| Compound | Case | Functional | Remark | out-of-plane polar offset Δz(cation–anion) at cation plane 13 [Å] | out-of-plane polar offset Δz(cation–anion) at cation plane 14 [Å] | out-of-plane polar offset Δz(cation–anion) at cation plane 15 [Å] | out-of-plane polar offset Δz(cation–anion) at cation plane 16 [Å] | out-of-plane polar offset Δz(cation–anion) at cation plane 17 [Å] |
|---|---|---|---|---|---|---|---|---|
| short-circuited V(001)/PbZr0.5Ti0.5O3(001)/V(001) capacitor with a tetragonal P4mm film | 17 cation planes thick, ending in PbO, ordered alloy, bcc V strained to fit the film, single domain, planes counted from the interface that the polarization points away from | r²SCAN+rVV10 | not checked against measurements; the electrode is strained by up to 5.3%; an interface reacted | 0.47 | 0.36 | 0.43 | 0.39 | 0.20 |
| short-circuited Pt(001)/BaTiO3(001)/Pt(001) capacitor with a tetragonal P4mm film | thickness 17 cation planes, BaO termination, fcc Pt electrodes matched to the film, ideal abrupt single-domain, top-interface outermost cation layer fully replaced by La, P away from the top interface, planes counted from the top interface (the one P points away from) | r²SCAN+rVV10 | not checked against measurements | 0.14 | 0.15 | 0.14 | 0.14 | 0.16 |